Relaxed structures from a DFT study of these cases:
- bis(acetylacetonato)dicarbonylruthenium adsorbed on a full inhibitor layer of aniline (bound by aniline → C6H6N* + ½ H2; 4.5 per nm²) on bare TiN(100)
- the reaction Ru(acac)2(CO)2 → C12H13O6Ru* + H* (by C-H scission, with the H going to the surface's N; Ru(acac)2(CO)2 = bis(acetylacetonato)dicarbonylruthenium) at a full inhibitor layer of aniline (bound by aniline → C6H6N* + ½ H2; 4.5 per nm²) on bare TiN(100)
- the reaction [C6H6N]* + Ru(acac)2(CO)2 → [C6H6N]Ru(acac)2(CO)* + CO (Ru(acac)2(CO)2 = bis(acetylacetonato)dicarbonylruthenium) at a full inhibitor layer of aniline (bound by aniline → C6H6N* + ½ H2; 4.5 per nm²) on bare TiN(100)
- bis(acetylacetonato)dicarbonylruthenium adsorbed on a full inhibitor layer of aniline (bound by aniline → C6H6N* + ½ H2; 4.5 per nm²), less one molecule per cell, on bare TiN(100)
- the reaction Ru(acac)2(CO)2 → C12H13O6Ru* + H* (by C-H scission, with the H going to the surface's N; Ru(acac)2(CO)2 = bis(acetylacetonato)dicarbonylruthenium) at a full inhibitor layer of aniline (bound by aniline → C6H6N* + ½ H2; 4.5 per nm²), less one molecule per cell, on bare TiN(100)
- the reaction [C6H6N]* + Ru(acac)2(CO)2 → [C6H6N]Ru(acac)2(CO)* + CO (Ru(acac)2(CO)2 = bis(acetylacetonato)dicarbonylruthenium) at a full inhibitor layer of aniline (bound by aniline → C6H6N* + ½ H2; 4.5 per nm²), less one molecule per cell, on bare TiN(100)

They can include metastable forms and reference structures, such as a clean host or a free molecule. Learned potentials proposed many of the starting structures, and made any amorphous part.

A slab (C60H62N88O6RuTi80), relaxed in r2SCAN+rVV10 with the first 80 atoms held:
297
Lattice="13.3585 0 0 0 13.3585 0 0 0 32.5" pbc="T T F"
N 0 0 6
N 6.679 0 6
Ti 4.676 0.668 6
Ti 11.355 0.668 6
N 2.672 1.336 6
N 9.351 1.336 6
Ti 0.668 2.004 6
Ti 7.347 2.004 6
N 5.343 2.672 6
N 12.023 2.672 6
Ti 3.34 3.34 6
Ti 10.019 3.34 6
N 1.336 4.008 6
N 8.015 4.008 6
Ti 6.011 4.676 6
Ti 12.691 4.676 6
N 4.008 5.343 6
N 10.687 5.343 6
Ti 2.004 6.011 6
Ti 8.683 6.011 6
N 0 6.679 6
N 6.679 6.679 6
Ti 4.676 7.347 6
Ti 11.355 7.347 6
N 2.672 8.015 6
N 9.351 8.015 6
Ti 0.668 8.683 6
Ti 7.347 8.683 6
N 5.343 9.351 6
N 12.023 9.351 6
Ti 3.34 10.019 6
Ti 10.019 10.019 6
N 1.336 10.687 6
N 8.015 10.687 6
Ti 6.011 11.355 6
Ti 12.691 11.355 6
N 4.008 12.023 6
N 10.687 12.023 6
Ti 2.004 12.691 6
Ti 8.683 12.691 6
Ti 0 0 8.112
Ti 6.679 0 8.112
N 4.676 0.668 8.112
N 11.355 0.668 8.112
Ti 2.672 1.336 8.112
Ti 9.351 1.336 8.112
N 0.668 2.004 8.112
N 7.347 2.004 8.112
Ti 5.343 2.672 8.112
Ti 12.023 2.672 8.112
N 3.34 3.34 8.112
N 10.019 3.34 8.112
Ti 1.336 4.008 8.112
Ti 8.015 4.008 8.112
N 6.011 4.676 8.112
N 12.691 4.676 8.112
Ti 4.008 5.343 8.112
Ti 10.687 5.343 8.112
N 2.004 6.011 8.112
N 8.683 6.011 8.112
Ti 0 6.679 8.112
Ti 6.679 6.679 8.112
N 4.676 7.347 8.112
N 11.355 7.347 8.112
Ti 2.672 8.015 8.112
Ti 9.351 8.015 8.112
N 0.668 8.683 8.112
N 7.347 8.683 8.112
Ti 5.343 9.351 8.112
Ti 12.023 9.351 8.112
N 3.34 10.019 8.112
N 10.019 10.019 8.112
Ti 1.336 10.687 8.112
Ti 8.015 10.687 8.112
N 6.011 11.355 8.112
N 12.691 11.355 8.112
Ti 4.008 12.023 8.112
Ti 10.687 12.023 8.112
N 2.004 12.691 8.112
N 8.683 12.691 8.112
Ti 4.7 0.651 10.222
Ti 11.379 0.651 10.221
N 2.678 1.33 10.237
N 9.357 1.33 10.238
Ti 0.67 2.002 10.231
Ti 7.349 2.002 10.232
N 5.338 2.678 10.242
N 12.017 2.677 10.242
Ti 3.311 3.355 10.222
Ti 9.99 3.355 10.223
Ti 6.056 4.685 10.23
Ti 12.735 4.686 10.229
N 4.008 5.343 10.249
N 10.687 5.343 10.249
Ti 1.961 6.004 10.221
Ti 8.641 6.003 10.221
Ti 4.699 7.33 10.221
Ti 11.379 7.33 10.221
N 2.678 8.009 10.236
N 9.358 8.009 10.237
Ti 0.671 8.683 10.23
Ti 7.35 8.683 10.23
N 5.339 9.357 10.241
N 12.018 9.357 10.242
Ti 3.312 10.034 10.221
Ti 9.992 10.034 10.221
Ti 6.057 11.367 10.229
Ti 12.736 11.367 10.229
N 4.008 12.023 10.249
N 10.687 12.023 10.248
Ti 1.961 12.684 10.221
Ti 8.64 12.684 10.221
N 6.677 0.007 10.259
N 13.356 0.006 10.26
N 1.338 4.001 10.255
N 8.018 4.001 10.257
N 6.677 6.685 10.258
N 13.356 6.685 10.258
N 1.339 10.681 10.254
N 8.018 10.681 10.254
Ti 2.664 1.341 12.224
Ti 9.343 1.34 12.225
Ti 5.35 2.664 12.226
Ti 12.03 2.663 12.225
Ti 4.001 5.346 12.24
Ti 10.68 5.345 12.24
Ti 2.663 8.021 12.224
Ti 9.344 8.022 12.223
Ti 5.352 9.341 12.223
Ti 12.032 9.342 12.224
Ti 4.003 12.024 12.239
Ti 10.682 12.024 12.238
N 4.646 0.669 12.328
N 11.325 0.668 12.329
N 0.67 2.004 12.331
N 7.349 2.004 12.334
N 3.36 3.332 12.335
N 10.04 3.331 12.338
N 6.005 4.678 12.343
N 12.683 4.678 12.34
N 2.015 6.016 12.323
N 8.696 6.015 12.325
N 4.647 7.348 12.327
N 11.325 7.348 12.326
N 0.671 8.686 12.328
N 7.352 8.687 12.328
N 3.363 10.011 12.331
N 10.042 10.01 12.333
N 6.006 11.359 12.337
N 12.684 11.359 12.34
N 2.015 12.696 12.325
N 8.695 12.696 12.325
Ti 1.367 4.001 12.533
Ti 8.048 3.999 12.537
Ti 6.654 6.667 12.516
Ti 13.331 6.667 12.517
Ti 1.37 10.684 12.531
Ti 8.049 10.683 12.531
Ti 6.65 13.352 12.529
Ti 13.328 13.352 12.53
H 2.829 1.744 14.42
H 2.873 8.438 14.402
H 9.511 8.431 14.441
N 6.584 0.168 14.503
N 13.268 0.176 14.502
H 9.551 1.759 14.456
N 1.426 4.043 14.494
N 8.105 4.033 14.505
N 6.599 6.866 14.482
N 13.265 6.851 14.482
N 1.442 10.72 14.492
N 8.119 10.736 14.493
H 5.212 4.579 14.642
H 11.867 4.566 14.64
H 5.15 11.265 14.561
H 11.788 11.3 14.585
H 0.477 0.973 14.791
H 7.137 0.97 14.801
H 1.038 4.931 14.813
H 7.709 4.918 14.822
H 0.466 7.656 14.76
H 7.153 7.676 14.756
H 1.064 11.605 14.826
H 7.741 11.629 14.808
C 2.483 2.047 15.406
C 9.165 2.044 15.433
C 2.447 8.685 15.373
C 9.117 8.717 15.415
C 1.754 9.899 15.543
C 5.203 11.787 15.512
C 11.887 11.812 15.539
C 8.445 3.248 15.574
C 1.787 3.263 15.56
C 5.223 5.166 15.556
C 11.884 5.15 15.555
C 5.933 6.382 15.584
C 12.597 6.365 15.583
C 8.433 9.939 15.561
C 5.94 12.985 15.596
C 12.649 12.995 15.608
H 3.357 0.321 16.32
H 3.248 6.91 16.256
H 9.919 6.962 16.336
H 10.054 0.334 16.365
C 2.728 7.842 16.438
C 2.84 1.258 16.489
C 9.505 1.255 16.522
C 9.407 7.902 16.499
H 4.135 10.258 16.556
H 10.826 10.293 16.606
C 4.653 11.203 16.644
H 4.141 3.699 16.669
H 10.808 3.681 16.674
C 11.31 4.639 16.711
C 4.641 4.657 16.708
C 11.366 11.227 16.685
C 5.996 7.076 16.809
C 12.666 7.056 16.809
H 6.519 8.025 16.846
H 13.186 8.006 16.844
C 6.055 0.23 16.866
C 12.818 0.226 16.879
C 8.105 3.63 16.893
C 1.498 3.663 16.884
C 1.405 10.25 16.866
C 8.093 10.323 16.877
H 0.035 1.143 16.956
H 6.601 1.164 16.953
H 0.984 4.607 17.041
H 7.569 4.562 17.043
H 0.901 11.194 17.04
H 7.586 11.27 17.03
C 2.359 8.202 17.727
C 2.547 1.675 17.783
C 9.161 1.654 17.809
C 9.055 8.298 17.784
C 11.396 5.33 17.914
C 4.711 5.355 17.909
C 5.398 6.567 17.948
C 1.71 9.419 17.93
C 4.786 11.805 17.89
C 11.56 11.811 17.932
C 1.888 2.891 17.964
C 8.467 2.852 17.978
C 12.081 6.542 17.952
C 8.407 9.52 17.959
C 5.489 13.004 17.987
C 12.289 12.995 18.015
H 2.829 1.071 18.636
H 2.578 7.543 18.558
H 9.283 7.661 18.629
H 9.433 1.038 18.658
H 10.926 4.929 18.804
H 4.226 4.963 18.794
H 4.347 11.346 18.767
H 11.157 11.343 18.821
H 5.585 0.133 18.95
H 5.455 7.135 18.87
H 12.15 7.105 18.877
H 1.43 9.726 18.929
H 12.456 0.101 18.981
H 12.659 2.483 19.001
H 1.675 3.228 18.971
H 8.2 3.188 18.975
H 8.131 9.851 18.954
H 5.119 2.553 19.062
C 12.381 2.773 20.015
C 5.44 2.739 20.09
H 11.298 2.748 20.115
H 12.727 3.802 20.146
H 5.861 3.739 20.157
H 6.215 2.004 20.324
O 2.034 11.527 20.619
O 3.742 1.388 20.938
O 0.966 1.771 20.862
C 13.068 1.899 21.024
C 4.287 2.537 21.031
C 2.092 12.512 21.206
H 4.487 4.49 21.817
C 3.927 3.57 21.905
H 11.246 1.528 22.035
C 12.309 1.333 22.054
Ru 2.211 0.744 22.151
C 2.925 3.535 22.883
C 12.787 0.59 23.14
O 2.189 2.539 23.171
C 3.414 13.307 23.323
O 0.634 0.255 23.368
H 1.635 5.101 23.503
H 3.347 5.574 23.478
C 2.655 4.766 23.7
H 10.807 0.47 24.006
O 4.158 12.817 24.045
C 11.817 0.109 24.182
H 11.813 12.376 24.189
H 2.708 4.515 24.761
H 12.157 0.434 25.166

A slab (C60H62N88O6RuTi80), relaxed in r2SCAN+rVV10 with the first 80 atoms held:
297
Lattice="13.3585 0 0 0 13.3585 0 0 0 32.5" pbc="T T F"
N 0 0 6
N 6.679 0 6
Ti 4.676 0.668 6
Ti 11.355 0.668 6
N 2.672 1.336 6
N 9.351 1.336 6
Ti 0.668 2.004 6
Ti 7.347 2.004 6
N 5.343 2.672 6
N 12.023 2.672 6
Ti 3.34 3.34 6
Ti 10.019 3.34 6
N 1.336 4.008 6
N 8.015 4.008 6
Ti 6.011 4.676 6
Ti 12.691 4.676 6
N 4.008 5.343 6
N 10.687 5.343 6
Ti 2.004 6.011 6
Ti 8.683 6.011 6
N 0 6.679 6
N 6.679 6.679 6
Ti 4.676 7.347 6
Ti 11.355 7.347 6
N 2.672 8.015 6
N 9.351 8.015 6
Ti 0.668 8.683 6
Ti 7.347 8.683 6
N 5.343 9.351 6
N 12.023 9.351 6
Ti 3.34 10.019 6
Ti 10.019 10.019 6
N 1.336 10.687 6
N 8.015 10.687 6
Ti 6.011 11.355 6
Ti 12.691 11.355 6
N 4.008 12.023 6
N 10.687 12.023 6
Ti 2.004 12.691 6
Ti 8.683 12.691 6
Ti 0 0 8.112
Ti 6.679 0 8.112
N 4.676 0.668 8.112
N 11.355 0.668 8.112
Ti 2.672 1.336 8.112
Ti 9.351 1.336 8.112
N 0.668 2.004 8.112
N 7.347 2.004 8.112
Ti 5.343 2.672 8.112
Ti 12.023 2.672 8.112
N 3.34 3.34 8.112
N 10.019 3.34 8.112
Ti 1.336 4.008 8.112
Ti 8.015 4.008 8.112
N 6.011 4.676 8.112
N 12.691 4.676 8.112
Ti 4.008 5.343 8.112
Ti 10.687 5.343 8.112
N 2.004 6.011 8.112
N 8.683 6.011 8.112
Ti 0 6.679 8.112
Ti 6.679 6.679 8.112
N 4.676 7.347 8.112
N 11.355 7.347 8.112
Ti 2.672 8.015 8.112
Ti 9.351 8.015 8.112
N 0.668 8.683 8.112
N 7.347 8.683 8.112
Ti 5.343 9.351 8.112
Ti 12.023 9.351 8.112
N 3.34 10.019 8.112
N 10.019 10.019 8.112
Ti 1.336 10.687 8.112
Ti 8.015 10.687 8.112
N 6.011 11.355 8.112
N 12.691 11.355 8.112
Ti 4.008 12.023 8.112
Ti 10.687 12.023 8.112
N 2.004 12.691 8.112
N 8.683 12.691 8.112
Ti 4.7 0.652 10.222
Ti 11.38 0.651 10.222
N 2.678 1.329 10.237
N 9.357 1.329 10.238
Ti 0.67 2.002 10.231
Ti 7.349 2.002 10.232
N 5.338 2.678 10.242
N 12.017 2.677 10.241
Ti 3.311 3.355 10.222
Ti 9.99 3.354 10.223
Ti 6.056 4.685 10.23
Ti 12.735 4.685 10.229
N 4.008 5.343 10.249
N 10.687 5.343 10.249
Ti 1.961 6.005 10.221
Ti 8.641 6.003 10.221
Ti 4.699 7.33 10.223
Ti 11.379 7.33 10.221
N 2.678 8.009 10.236
N 9.358 8.008 10.237
Ti 0.671 8.683 10.231
Ti 7.35 8.682 10.231
N 5.339 9.357 10.241
N 12.018 9.357 10.242
Ti 3.312 10.033 10.222
Ti 9.991 10.034 10.222
Ti 6.056 11.367 10.229
Ti 12.736 11.367 10.229
N 4.008 12.023 10.249
N 10.687 12.023 10.248
Ti 1.961 12.684 10.221
Ti 8.64 12.684 10.221
N 6.677 0.007 10.259
N 13.356 0.006 10.26
N 1.338 4.001 10.254
N 8.017 4.001 10.256
N 6.677 6.685 10.258
N 13.356 6.685 10.258
N 1.339 10.681 10.255
N 8.018 10.681 10.254
Ti 2.663 1.341 12.224
Ti 9.343 1.34 12.225
Ti 5.351 2.663 12.225
Ti 12.031 2.663 12.224
Ti 4.001 5.346 12.239
Ti 10.68 5.345 12.24
Ti 2.66 8.022 12.227
Ti 9.344 8.022 12.224
Ti 5.354 9.341 12.223
Ti 12.033 9.342 12.224
Ti 4.003 12.025 12.238
Ti 10.681 12.024 12.238
N 4.646 0.669 12.328
N 11.326 0.668 12.329
N 0.67 2.004 12.331
N 7.349 2.004 12.333
N 3.36 3.332 12.335
N 10.04 3.331 12.338
N 6.005 4.678 12.343
N 12.684 4.678 12.34
N 2.015 6.016 12.323
N 8.696 6.014 12.325
N 4.647 7.348 12.327
N 11.325 7.348 12.326
N 0.671 8.687 12.329
N 7.352 8.687 12.329
N 3.363 10.012 12.329
N 10.041 10.011 12.334
N 6.006 11.359 12.338
N 12.685 11.36 12.342
N 2.015 12.696 12.326
N 8.695 12.696 12.325
Ti 1.368 4.002 12.533
Ti 8.049 3.999 12.537
Ti 6.654 6.665 12.516
Ti 13.33 6.665 12.515
Ti 1.371 10.687 12.532
Ti 8.049 10.684 12.531
Ti 13.328 13.35 12.531
Ti 6.65 13.35 12.528
H 2.843 1.756 14.417
H 9.52 8.44 14.44
H 2.932 8.474 14.378
N 6.584 0.166 14.502
N 13.27 0.174 14.502
H 9.561 1.761 14.456
N 1.424 4.043 14.494
N 8.104 4.029 14.505
N 13.265 6.846 14.48
N 6.602 6.86 14.482
N 1.448 10.716 14.494
N 8.118 10.738 14.493
H 5.21 4.574 14.636
H 11.856 4.565 14.631
H 5.145 11.266 14.567
H 11.786 11.299 14.596
H 0.482 0.969 14.788
H 7.14 0.967 14.798
H 1.033 4.93 14.813
H 7.707 4.913 14.823
H 0.473 7.646 14.761
H 7.156 7.669 14.758
H 1.062 11.594 14.839
H 7.738 11.63 14.808
C 2.475 8.681 15.344
C 2.486 2.05 15.403
C 9.167 2.041 15.432
C 9.121 8.721 15.413
C 11.873 5.149 15.547
C 1.764 9.883 15.533
C 5.2 11.791 15.516
C 11.888 11.814 15.547
C 8.442 3.242 15.573
C 1.784 3.261 15.558
C 5.226 5.156 15.553
C 5.94 6.37 15.585
C 12.592 6.36 15.578
C 8.433 9.941 15.56
C 5.94 12.987 15.596
C 12.653 12.996 15.611
H 3.289 6.896 16.197
H 3.367 0.326 16.314
H 9.926 6.967 16.332
H 10.063 0.335 16.365
C 2.754 7.817 16.393
C 2.843 1.259 16.484
C 9.508 1.253 16.521
C 9.412 7.906 16.496
H 4.127 10.269 16.567
H 10.825 10.303 16.623
H 4.142 3.687 16.662
H 10.788 3.684 16.662
C 4.646 4.643 16.705
C 11.294 4.639 16.701
C 4.649 11.213 16.651
C 11.368 11.236 16.697
C 12.66 7.05 16.805
C 6.009 7.058 16.813
H 13.185 7.997 16.841
C 6.058 0.236 16.863
C 12.825 0.232 16.879
H 6.607 1.169 16.947
C 8.096 3.62 16.891
C 1.485 3.654 16.882
H 6.533 8.006 16.853
C 1.403 10.203 16.861
C 8.09 10.322 16.877
H 0.042 1.149 16.952
H 7.556 4.549 17.042
H 0.964 4.594 17.041
H 7.58 11.267 17.03
H 0.889 11.139 17.053
C 2.366 8.144 17.686
C 9.158 1.648 17.808
C 2.544 1.67 17.778
C 9.057 8.299 17.781
C 4.723 5.335 17.909
C 11.379 5.329 17.905
C 12.07 6.537 17.946
C 1.707 9.351 17.908
C 4.785 11.819 17.895
C 11.566 11.825 17.941
C 8.457 2.842 17.977
C 1.876 2.881 17.962
C 5.413 6.545 17.951
C 8.405 9.519 17.958
C 5.492 13.016 17.987
C 12.297 13.008 18.018
H 2.581 7.468 18.504
H 2.831 1.067 18.63
H 9.286 7.661 18.625
H 9.431 1.032 18.656
H 4.24 4.94 18.794
H 10.906 4.929 18.792
H 4.345 11.364 18.774
H 11.163 11.36 18.833
H 5.592 0.148 18.948
H 5.474 7.109 18.876
H 12.14 7.099 18.872
H 1.413 9.632 18.911
H 12.466 0.117 18.982
H 12.572 2.547 19.031
H 1.655 3.212 18.969
H 8.184 3.174 18.973
H 8.127 9.847 18.953
H 5.09 2.575 19.143
C 12.355 2.856 20.056
C 5.41 2.731 20.176
H 11.276 2.892 20.196
H 12.767 3.862 20.167
H 5.82 3.732 20.279
O 1.789 11.629 20.306
H 6.197 2 20.383
O 3.688 1.357 20.931
O 0.93 1.839 20.899
C 13.026 1.937 21.032
C 1.925 12.538 20.992
C 4.263 2.48 21.111
C 12.248 1.287 21.998
H 11.184 1.476 21.966
Ru 2.139 0.659 22.089
C 3.944 3.441 22.078
H 4.528 4.35 22.062
C 12.707 0.479 23.044
C 2.957 3.345 23.066
C 3.31 13.06 23.168
O 0.549 0.122 23.267
O 2.192 2.35 23.272
H 10.693 0.167 23.77
H 3.433 5.318 23.82
O 4.029 12.462 23.831
H 1.718 4.854 23.902
C 2.745 4.497 24.006
C 11.723 13.324 24.056
H 11.866 12.251 24.192
H 11.926 0.441 25.018
H 2.857 4.148 25.033

A slab (C54H56N87O6RuTi80), relaxed in r2SCAN+rVV10 with the first 80 atoms held:
284
Lattice="13.3585 0 0 0 13.3585 0 0 0 32.5" pbc="T T F"
N 0 0 6
N 6.679 0 6
Ti 4.676 0.668 6
Ti 11.355 0.668 6
N 2.672 1.336 6
N 9.351 1.336 6
Ti 0.668 2.004 6
Ti 7.347 2.004 6
N 5.343 2.672 6
N 12.023 2.672 6
Ti 3.34 3.34 6
Ti 10.019 3.34 6
N 1.336 4.008 6
N 8.015 4.008 6
Ti 6.011 4.676 6
Ti 12.691 4.676 6
N 4.008 5.343 6
N 10.687 5.343 6
Ti 2.004 6.011 6
Ti 8.683 6.011 6
N 0 6.679 6
N 6.679 6.679 6
Ti 4.676 7.347 6
Ti 11.355 7.347 6
N 2.672 8.015 6
N 9.351 8.015 6
Ti 0.668 8.683 6
Ti 7.347 8.683 6
N 5.343 9.351 6
N 12.023 9.351 6
Ti 3.34 10.019 6
Ti 10.019 10.019 6
N 1.336 10.687 6
N 8.015 10.687 6
Ti 6.011 11.355 6
Ti 12.691 11.355 6
N 4.008 12.023 6
N 10.687 12.023 6
Ti 2.004 12.691 6
Ti 8.683 12.691 6
Ti 0 0 8.112
Ti 6.679 0 8.112
N 4.676 0.668 8.112
N 11.355 0.668 8.112
Ti 2.672 1.336 8.112
Ti 9.351 1.336 8.112
N 0.668 2.004 8.112
N 7.347 2.004 8.112
Ti 5.343 2.672 8.112
Ti 12.023 2.672 8.112
N 3.34 3.34 8.112
N 10.019 3.34 8.112
Ti 1.336 4.008 8.112
Ti 8.015 4.008 8.112
N 6.011 4.676 8.112
N 12.691 4.676 8.112
Ti 4.008 5.343 8.112
Ti 10.687 5.343 8.112
N 2.004 6.011 8.112
N 8.683 6.011 8.112
Ti 0 6.679 8.112
Ti 6.679 6.679 8.112
N 4.676 7.347 8.112
N 11.355 7.347 8.112
Ti 2.672 8.015 8.112
Ti 9.351 8.015 8.112
N 0.668 8.683 8.112
N 7.347 8.683 8.112
Ti 5.343 9.351 8.112
Ti 12.023 9.351 8.112
N 3.34 10.019 8.112
N 10.019 10.019 8.112
Ti 1.336 10.687 8.112
Ti 8.015 10.687 8.112
N 6.011 11.355 8.112
N 12.691 11.355 8.112
Ti 4.008 12.023 8.112
Ti 10.687 12.023 8.112
N 2.004 12.691 8.112
N 8.683 12.691 8.112
N 13.354 0.005 10.241
Ti 4.685 0.655 10.224
Ti 11.339 0.664 10.238
N 2.676 1.33 10.244
N 9.351 1.33 10.245
Ti 0.686 2.025 10.21
Ti 7.363 1.987 10.235
N 5.343 2.677 10.238
N 12.019 2.678 10.237
Ti 3.314 3.345 10.226
Ti 9.989 3.354 10.222
Ti 6.055 4.693 10.224
Ti 12.725 4.692 10.22
N 4.008 5.344 10.243
N 10.687 5.346 10.244
Ti 1.965 6.011 10.225
Ti 8.646 6.011 10.224
Ti 4.701 7.335 10.227
Ti 11.382 7.336 10.226
N 2.679 8.008 10.239
N 9.358 8.011 10.244
Ti 0.674 8.68 10.229
Ti 7.35 8.68 10.242
N 5.34 9.358 10.241
N 12.015 9.352 10.241
Ti 3.309 10.029 10.227
Ti 9.985 10.037 10.224
Ti 12.728 11.337 10.22
Ti 6.055 11.366 10.235
N 4.015 12.019 10.248
N 10.688 12.022 10.248
Ti 1.993 12.68 10.226
Ti 8.648 12.684 10.228
N 6.674 0.004 10.259
N 1.338 4.012 10.254
N 8.017 4.001 10.253
N 0 6.686 10.259
N 6.68 6.687 10.262
N 1.338 10.682 10.254
N 8.017 10.681 10.261
Ti 5.352 2.657 12.212
Ti 12.041 2.661 12.216
Ti 4.004 5.348 12.235
Ti 10.699 5.34 12.245
Ti 2.658 8.018 12.242
Ti 9.343 8.021 12.229
Ti 5.359 9.343 12.223
Ti 12.036 9.359 12.231
Ti 3.99 12.029 12.248
Ti 10.692 12.028 12.238
Ti 13.352 13.349 12.231
N 4.641 0.67 12.32
Ti 2.648 1.347 12.277
Ti 9.35 1.333 12.282
N 0.656 1.992 12.285
N 7.34 1.99 12.313
N 3.362 3.341 12.337
N 10.042 3.352 12.301
N 6.015 4.674 12.315
N 12.675 4.681 12.326
N 2.015 6.016 12.348
N 8.698 6.019 12.34
N 4.655 7.35 12.333
N 11.339 7.361 12.335
N 0.67 8.683 12.32
N 3.359 10.019 12.33
N 10.039 10.014 12.345
N 6.009 11.356 12.328
N 1.999 12.693 12.342
N 8.692 12.694 12.339
N 11.364 0.671 12.39
N 7.35 8.684 12.365
N 12.683 11.361 12.361
Ti 1.365 4.02 12.481
Ti 8.04 4.011 12.48
Ti 6.652 6.659 12.535
Ti 13.325 6.689 12.521
Ti 1.357 10.683 12.517
Ti 6.652 13.349 12.512
Ti 8.057 10.69 12.561
H 10.079 2.17 14.174
H 4.86 4.562 14.29
H 3.186 8.613 14.273
N 1.239 3.789 14.447
H 10.666 6.105 14.411
N 6.449 0.146 14.488
H 3.106 1.879 14.508
N 8.027 3.844 14.458
N 6.544 6.67 14.527
N 13.293 6.712 14.507
N 1.369 10.6 14.497
N 8.102 10.819 14.536
H 5.441 11.039 14.58
H 9.392 8.471 14.732
H 6.863 1.016 14.817
H 0.582 4.459 14.838
H 7.746 11.748 14.776
H 7.417 4.517 14.913
H 0.818 7.043 14.892
H 7.145 7.389 14.929
H 0.875 11.381 14.922
C 2.15 1.603 14.966
C 9.377 1.894 14.958
C 1.148 2.592 15.102
C 2.608 8.62 15.196
C 8.377 2.834 15.304
C 4.968 4.959 15.294
C 11.206 5.72 15.278
H 11.979 10.014 15.446
H 10.557 11.083 15.389
C 5.139 11.668 15.408
H 10.461 0.129 15.497
C 5.857 6.03 15.531
C 12.546 6.102 15.482
C 1.734 9.697 15.455
H 12.174 11.788 15.535
H 2.829 13.004 15.52
C 5.607 12.996 15.454
C 2.038 0.378 15.619
C 8.923 8.817 15.655
C 8.261 10.061 15.668
C 9.669 0.813 15.778
C 11.549 10.94 15.83
C 0.022 2.279 15.892
H 3.637 6.91 15.947
H 12.589 3.016 15.992
H 3.588 3.535 16.095
H 9.456 4.813 16.076
C 2.965 7.718 16.19
C 4.279 4.336 16.328
C 10.493 5.046 16.26
C 0.936 0.106 16.418
C 13.284 1.062 16.542
H 4.215 10.059 16.471
C 4.482 11.107 16.496
C 5.244 0.409 16.579
H 5.523 1.454 16.606
C 7.78 2.694 16.575
C 13.113 5.788 16.74
H 9.606 7.13 16.771
C 9.071 8.068 16.812
C 1.266 9.813 16.781
H 7.053 3.436 16.895
H 0.784 6.073 16.924
C 6.017 6.426 16.879
C 7.793 10.521 16.921
C 8.986 0.633 16.971
H 0.597 10.623 17.033
H 7.304 11.487 16.973
H 0.882 12.545 16.985
H 6.669 7.26 17.1
H 12.414 0.843 17.151
C 11.429 10.915 17.332
C 8.078 1.607 17.38
H 11.813 8.84 17.396
C 11.076 4.716 17.476
C 2.491 7.861 17.488
C 4.466 4.735 17.645
C 4.213 11.857 17.631
H 9.197 13.128 17.579
C 12.395 5.105 17.706
C 4.576 13.202 17.65
C 1.638 8.924 17.77
C 5.347 5.785 17.904
O 11.186 12.057 17.85
C 8.556 8.515 18.022
C 11.597 9.707 18.005
C 7.921 9.752 18.065
H 10.514 4.173 18.224
H 7.575 1.5 18.335
H 2.784 7.155 18.254
H 3.93 4.245 18.449
H 4.337 0.463 18.509
H 3.723 11.397 18.476
H 12.876 4.857 18.646
H 1.241 9.062 18.771
H 5.503 6.125 18.923
H 8.664 7.913 18.916
H 7.519 10.128 18.998
H 11.771 7.364 19.117
C 11.478 9.489 19.38
H 2.194 12.884 19.482
O 11.07 2.021 19.587
C 11.063 0.876 19.671
O 13.127 12.287 19.743
C 11.661 8.099 19.912
Ru 11.07 12.387 19.878
C 9.214 12.418 19.953
O 8.071 12.493 20.042
H 2.26 11.285 20.208
O 11.228 10.371 20.266
C 2.006 12.33 20.402
H 10.81 7.837 20.543
H 12.548 8.075 20.552
C 0.548 12.412 20.741
H 2.644 12.698 21.204
O 11.135 12.558 21.922
C 0.165 12.577 22.076
C 12.22 12.603 22.585
H 0.964 12.657 22.799
C 12.017 12.685 24.071
H 11.335 0.146 24.3
H 11.538 11.765 24.413
H 12.951 12.822 24.609
